Task: estimate the DFT-PBEsol result for Cu3 In1 O7 Sr2 (Pmmm).
Answer: mean atomic volume 12.2 Å^3/atom